Calculated properties

Formula  Space group  Method  Result  experimental value
silver indium selenide  #166  r2SCAN  length of lattice vector a 3.963 Å; c lattice constant 19.90 Å; crystal density 7.005 g cm⁻³; ⟨dNN⟩ 2.805 Å  a = 3.947, c = 19.884 Å (α-NaFeO2 type, 300 K, high-pressure phase, metastable at 1 bar); AgInSe2 (chalcopyrite, I-42d): density = 5.81 g/cm³ (X-ray)
Rb2Na4Ag2SO3  Pm  r2SCAN  mean electronic dielectric constant ε∞ 3.430; orientationally averaged refractive index in the long-wavelength limit 1.852  -